Computed values

GGA-PBEsol run on rhombohedral CoCu3Ni2Sn6 (space group R-3, #148) finished: formation energy from the elements = -0.2 eV atom⁻¹
HSEsol run on hexagonal AlAu2Zr (space group P63/mmc, #194) finished: calculated Eg = 0.0 eV
GGA-PBEsol run on tetragonal GaIr2Zr (space group I4/mmm, #139) finished: product of resistivity and electron mean free path, averaged over directions = 13.77 10⁻¹⁶ Ω m², ρ0λ within the basal plane = 49.59 10⁻¹⁶ Ω m², ρλ product along [001] = 5.631 10⁻¹⁶ Ω m², polycrystalline Poisson's ratio ν (Hill average) = 0.343, polycrystalline longitudinal sound velocity = 4.818 km/s, transverse sound velocity vt of the polycrystalline aggregate = 2.353 km/s
r²SCAN+rVV10+SOC run on hexagonal MoTe4W (space group P-6m2, #187), superlattice with a 1 + 1 repeat finished: harmonic mean of the directional hole effective masses = 0.394 m_e
r²SCAN run on tetragonal RhSnSr (space group P4/nmm, #129), under uniaxial strain of +3% in the [110] direction (remark: without LO-TO splitting) finished: top zone-centre optical mode = 185 1/cm
r²SCAN0 run on tetragonal BMg3N3 (space group P4/mmm, #123), biaxially strained by +3% in the (001) plane, cell otherwise fixed finished: calculated smallest valence-to-conduction band gap at the same k-point = 2.335 eV, strain-induced change in total energy = 17.24 meV/atom, average in-plane stress (σxx + σyy)/2 (tensile > 0) = 8.398 GPa
MACE-MPA-0 (machine-learned potential) run on orthorhombic S5SnZn4 (space group Imm2, #44) finished: mean atomic volume = 22 A^3/atom
GW (G0W0 from HSE06) run on cubic AuCaSbSr (space group F-43m, #216), under uniaxial strain of -0.75% in the [100] direction finished: calculated smallest valence-to-conduction band gap at the same k-point = 0.733 eV